DFT results

Formula & Case & Functional & Remark & net Ru gain per ALD cycle at a substrate temperature of 100 °C [atoms/nm²] & net Ru gain per ALD cycle at a substrate temperature of 200 °C [atoms/nm²] & net Ru gain per ALD cycle at a substrate temperature of 300 °C [atoms/nm²] \\
\hline
ruthenium growth on Ru(0001) by thermal ALD with sequential pulses of Ru(COD)(CO)$_{3}$ and N$_{2}$O & doses: 10 Pa for 2 s then 100 Pa for 10 s, with 5 s purges, cod: 1,5-cyclooctadiene & a mean-field microkinetic model on RPBE//rev-vdW-DF2 (worse than guessing on published processes) & this model missed its lab check; the model has no sink for the precursor's carbon, so any that stays limits growth; no growth of Ru, with solid C favoured; that may be false, as this functional puts deposition too far uphill & 0.00 & 0.00 & 0.00 \\